Simulation summary

Formula & Case & Functional & Remark & Segregation energy from its most stable site in bulk Ir (negative if bound) (most stable site) [eV] \\
\hline
O at the Σ3(111)[1$\bar{1}$0] coherent twin boundary in fcc Ir & number of solute atoms per unit GB area = 1.3 nm⁻² & r²SCAN & this method missed its lab check & -0.19 \\